ScCo [Pm-3m] by a calculation of the electrons' pair interaction (RPA screening on LDA's bands, with Morel-Anderson retardation) => renormalised Coulomb pseudopotential (phonon energy 25 meV) 0.09
Zr4Nb5WAl2 [Amm2] by a calculation of the electrons' pair interaction (RPA screening on LDA's bands, with Morel-Anderson retardation) => renormalised Coulomb pseudopotential (phonon energy 25 meV) 0.19
YScSe2 [R-3m] by a calculation of the electrons' pair interaction (RPA screening on LDA's bands, with Morel-Anderson retardation) => renormalised Coulomb pseudopotential (phonon energy 25 meV) 0.11